Computed values

According to DFT-r2SCAN, HfTaB4 [P6/mmm, No. 191] has a formation energy from the elements of -0.89 eV per atom. According to DFT-HSE06, Sr3Ga2O6 [C2/m] has a Nv*K* (electrons, HSE06) of 1, a minimum eigenvalue of the electron effective mass tensor at the HSE06 level of 0.30 m₀, a HSE06 conduction-band effective mass in the heavy-mass direction of 0.40 m₀, a HSE06 minimum direct CB1–CB2 splitting near the CBM of 2.51 eV, an assured electron Fermi-surface complexity factor Nv*K* at the HSE06 level of 1 and an assured electron DOS mass mde calculated with the HSE06 hybrid functional of 0.36 m₀. At the a search for surface states (r²SCAN) level, tribarium tungstate [Fm-3m, No. 225] (remark: a learned potential puts a cut that couldn't be used 0.20 J/m² lower; the crystal distorts in a learned potential) shows a surface band gap (semilocal DFT) of 2.61 eV. At the DFT-HSE06 level, hemimorphite (Zn4Si2O7(OH)2·H2O) shows a calculated band gap of 5.25 eV. According to DFT-r2SCAN, Hf2Cr2C3 [C2/m] has an incompressibility of 194 GPa. According to the study of doping limits (r²SCAN+rVV10, against HSE06's band edges), potassium metathioborate [R-3c, No. 167] has an n-type doping limit (E_CBM − EF) of 0.76 eV. According to r²SCAN+rVV10, Ba2Cu2Cd2S5 [C2/m] has a formation energy from the elements of -1.26 eV per atom. According to r²SCAN+rVV10, Cu7Zn4Ge [Cmmm, No. 65] has a V/N of 12.3 A^3/atom. According to DFT-r2SCAN, CaZrGeO5 [P-1] has a mass per unit volume of 4.43 g/cm^3, a decomposition energy (negative if stable) of 10 meV per atom and an E_coh of 6.21 eV per atom. At the DFT-r2SCAN level, Bi12In3CrO28 [P1] (remark: the magnetic order is undecided) shows a largest atom-resolved magnetic moment of 0.20 Bohr magnetons, a saturation magnetization of 0.02 T and an energy by which FM order is favored over the best competing order of 0.0 meV per magnetic atom. At the r²SCAN+U level, TiNbSbO6 [P-1, No. 2] shows a formation energy from the elements of -2.69 eV per atom. At the DFT-r2SCAN level, La2GaP [Cmcm, No. 63] shows a V/N of 28.6 A^3/atom. According to DFT-r2SCAN, Fe2VSe4 [C2/m, No. 12] has a largest atom-resolved magnetic moment of 3.22 Bohr magnetons, a saturation magnetization of 0.00 T, an absolute value of the spin polarization at EF of 0.00 % and an energy by which FM order is favored over the best competing order of -56 meV per magnetic atom. According to r²SCAN+rVV10, HgZn2Se2S [Cmc21, No. 36] has a V/N of 23.3 A^3/atom. According to DFT-r2SCAN, Ho2Ni2Si [C2/c, No. 15] (elements: metals) has a lowest E_f (antisite pair) of 0.89 eV. According to DFT-r2SCAN, ordered In0.75Al0.25Sb [P-43m, No. 215] has a clamped-ion permittivity ε∞ computed with the r2SCAN functional of 13.34.